Calculated properties

r2SCAN+U+rVV10 predicts that potassium sodium vanadium chloride (K<sub>3</sub>NaV<sub>2</sub>Cl<sub>9</sub>) (space group No. 12) has a magnetization M of 0.00 μ_B/atom.

DFT (r2SCAN) gives bismuth americium ruthenium oxide (Bi<sub>3</sub>AmRu<sub>4</sub>O<sub>14</sub>) (space group No. 166) a magnetization M of 0.25 μ_B/atom.

DFT (r2SCAN) gives Sc2FeRu5Si2 (space group P4/mbm) a magnetization M of 0.00 μ_B/atom.

DFT (r2SCAN) predicts that CCrGeV (space group No. 164) has a magnetization M of 0.00 μ_B/atom.

r2SCAN+U predicts that magnesium indium tungsten oxide (MgIn<sub>6</sub>WO<sub>12</sub>) (space group No. 2) has a magnetization M of 0.00 μ_B/atom.

r2SCAN+U predicts that rubidium uranium titanium oxide (RbUTiO<sub>5</sub>) (space group No. 15) has a magnetization M of 0.00 μ_B/atom.

DFT (r2SCAN) gives the Fe-Co-Pt compound Fe<sub>3</sub>Co<sub>4</sub>Pt (space group No. 123) a magnetization M of 2.05 μ_B/atom.

r2SCAN+U predicts that alpha-Mn<sub>2</sub>O<sub>3</sub> (space group No. 61) has a magnetization M of 1.60 μ_B/atom.